Simulation summary

Au4InSn2 (Pbam), platinum replacing gold (next to 2 Au, 2 In and 3 Sn), 1 out of 16 by MS1 (remark: doubtful: it includes the strain energy of another functional's geometry) => substitution energy -0.32 eV
GeS2 (Fdd2), bismuth replacing germanium (site 1 of 2), 1 out of 12 by GGA-PBEsol => substitution energy 1.38 eV
Ba3Ag8Ga3 (P-1), lanthanum replacing barium (17-fold site), 1 out of 6 by GGA-PBEsol => substitution energy -0.62 eV
V11Ru (C2/m), tungsten replacing vanadium (site 1 of 5), 1 out of 22 by OFR2 (remark: doubtful: it includes the strain energy of another functional's geometry) => substitution energy -0.07 eV
BaLa2S4 (I-42d), Cl substituting for S, 1 in 16 by r²SCAN => substitution energy 0.57 eV
A15 Mo3Al (Pm-3n), lead replacing molybdenum, 1 out of 24 by PET-OMAD-S (machine-learned potential) => substitution energy 3.44 eV
AlB2-type ScB2, tungsten replacing scandium, 1 out of 8 by HSE06 (remark: doubtful: it includes the strain energy of another functional's geometry) => substitution energy 0.27 eV
Pd8SnAs2 (P-1), gold replacing palladium (13-fold site), 1 out of 24 by rMS-RPBEl (remark: doubtful: it includes the strain energy of another functional's geometry) => substitution energy 0.41 eV
Ru2Ge3 (P-4c2), zinc replacing germanium (5-fold site), 1 out of 24 by GGA-PBEsol => substitution energy 1.58 eV
ScNi4Cd (F-43m), cobalt replacing nickel, 1 out of 16 by GGA-PBEsol => substitution energy 0.51 eV
Ca2BiAs (P4/mmm), Pb substituting for Bi, 1 in 8 by r²SCAN+SOC => substitution energy 0.22 eV
BaCu2Sb2Se6 (P-1), bromine replacing selenium (next to 1 Cu and 2 Sb), 1 out of 18 by optPBE-vdW (remark: doubtful: it includes the strain energy of another functional's geometry) => substitution energy -0.65 eV
Ag2CuSbS4 (I-42m), Te substituting for S, 1 in 16 by mBEEF (remark: doubtful: it includes the strain energy of another functional's geometry) => substitution energy 0.44 eV
La2BiO2 (I4/mmm), niobium replacing lanthanum, 1 out of 10 by BLYP (remark: doubtful: it includes the strain energy of another functional's geometry) => substitution energy 4.37 eV
Ba3W2O9 (R-3c), sodium replacing barium, 1 out of 6 by r²SCAN => substitution energy 5.41 eV
SrZn5 (P6/mmm), palladium replacing zinc (6-fold site), 1 out of 30 by HSE06 (remark: doubtful: it includes the strain energy of another functional's geometry) => substitution energy -1.10 eV
PdAuO2 (P6_3/mmc), indium replacing gold, 1 out of 8 by r²SCAN+SOC => substitution energy -1.14 eV
GeTe, arsenic replacing tellurium (2-fold site) in a sheet, 1 out of 16 by r²SCAN (remark: doubtful: it includes the strain energy of another functional's geometry) => substitution energy 0.89 eV
Li2TlBiCl6 (R-3), Mg substituting for Li, 1 in 6 by MACE-MPA-0 (machine-learned potential) => substitution energy -0.20 eV
Au3Cu (Pm-3m), hafnium replacing gold, 1 out of 24 by GGA-PBEsol => substitution energy -1.24 eV
In6AlP3As4 (Cm), sulfur replacing arsenic (site 4 of 4), 1 out of 12 by MS1 (remark: doubtful: it includes the strain energy of another functional's geometry) => substitution energy -1.09 eV
HfZr2PtAu2Al3 (Amm2), In substituting for Au, 1 in 8 by GGA-PBEsol => substitution energy 1.22 eV
CaNiAsN (P4/nmm), strontium replacing calcium, 1 out of 8 by PET-OMAD-S (machine-learned potential) => substitution energy 0.23 eV
TaNbCu3Al3 (P4mm), cobalt replacing copper (next to 2 Al, 6 Cu, 2 Nb and 2 Ta), 1 out of 12 by PET-OMat-S (machine-learned potential) => substitution energy -0.32 eV